- RbNaO in No. 129: LDA heat of formation -1.13 eV per atom
- gamma-CuBr in F-43m, started as zinc blende: PET-MAD-S 1.6+D3(BJ) (machine-learned potential) heat of formation -0.43 eV per atom [expt.: formation enthalpy -105.02 kJ/mol (298 K)]